Simulation summary

Within r2SCAN+D3(BJ), tetragonal SrCuO2 is found to have a formation energy of -1.96 eV/atom.

Within r2SCAN meta-GGA, Na2H4O2BrI (space group Pmm2) is found to have a highest zone-centre vibration of the computed cell of 3616 cm⁻¹.